First-principles data

## a-InGaZnO$_{4}$ (cooling rate 270 K/ps), O atom (bonded to 2 Ga and 1 Zn; 3.42 Å from the defect) at interstitial H (charge +1; as a hydroxyl; nearest metals Ga at 2.3 Å, Zn at 2.5 Å, Zn at 2.7 Å, In at 2.8 Å and In at 3.5 Å)
LAK on r2SCAN geometries results
remark: such values missed their lab check; a learned potential made the glass; includes a lasting rearrangement of the glass
¹⁷O QCC (C_Q): 5.29 MHz

## amorphous indium gallium zinc oxide with an atomic ratio of In:Ga:Zn = 2:1:2, O atom (neighbours Zn at 1.97 Å (which has 4 O), Zn at 2.03 Å (4 O), In at 2.20 Å (5 O), In at 2.23 Å (6 O); 2.71 Å from the defect) at interstitial H (charge -1; as H on metal; nearest metals In at 1.9 Å, In at 2.0 Å, Zn at 3.1 Å, Zn at 3.3 Å and Zn at 3.5 Å)
r2SCAN meta-GGA results
remark: such values missed their lab check; a learned potential made the glass; usually not the lowest form at this charge; includes a lasting rearrangement of the glass
¹⁷O QCC (C_Q): -2.85 MHz
asymmetry parameter of the nuclear quadrupole interaction: 0.40

## amorphous indium gallium zinc oxide with an atomic ratio of In:Ga:Zn = 2:1:1, O atom (bonded to 2 In and 1 Ga; 2.72 Å from the defect) at interstitial H (charge -1; as H on metal; nearest metals Ga at 1.6 Å, Zn at 2.4 Å, In at 2.7 Å, In at 3.3 Å and In at 3.3 Å)
LAK on r2SCAN geometries results
remark: such values missed their lab check; a learned potential made the glass; usually not the lowest form at this charge
¹⁷O QCC (C_Q): 4.41 MHz

## amorphous indium gallium oxide with an atomic In:Ga ratio of 3:1, O atom (bonded to 1 In and 2 Ga; 2.98 Å from the defect) at an O vacancy (charge +2; the missing O was bonded to 1 In and 2 Ga; nearest metals Ga at 2.1 Å, In at 2.3 Å, Ga at 2.8 Å, In at 3.4 Å and Ga at 3.4 Å)
LAK on r2SCAN geometries results
remark: such values missed their lab check; a learned potential made the glass; includes a lasting rearrangement of the glass
¹⁷O QCC (C_Q): 3.26 MHz